First-principles data

HSE06@PBE run on Ge4SSe3 (No. 4), +2.4% uniaxial strain along [010], other dimensions held finished: calculated direct gap Eg,dir = 1.614 eV